Simulation summary

compound & symmetry & method & calculated minimum direct band gap [eV] \\
\hline
SrB$_4$O$_6$F$_2$ & P$\bar{1}$ & hybrid DFT (HSE06) & 7.82 \\